DFT results

PBE predicts that BaSrBi3Sb3 (P-4m2) (remark: doubtful: the cell and its end members may not have kept one structure) has a ΔE_mix vs. P4/mmm BaSrBi6 and P4/mmm BaSrSb6 of -1.385 meV atom⁻¹.
r2SCAN gives BaSrBi5Sb (P4/mmm) (remark: doubtful: it includes the strain energy of another functional's geometry) a ΔE_mix vs. P4/mmm BaSrBi6 and P4/mmm BaSrSb6 of -5.740 meV atom⁻¹.